crystal, system, functional, remark, segregation energy from the film's middle (negative if favorable) [eV per Dy]
a free-standing (100) film of 6 cation layers cut from polar orthorhombic (Pca21) Hf0.5Zr0.5O2, "polar axis c, Hf and Zr in alternate planes, 1×2 cell, bare, doped with 2 Dy for Hf and 1 O vacancy per 51 Å² cell, dopants in the outermost cation layer at the face with the lower vacuum level before doping", r2SCAN+rVV10, this method missed its lab check; the doped film is only metastable; the doped film is only metastable with the dopants in the middle; includes a rearrangement of a face with the dopants in the middle, -0.465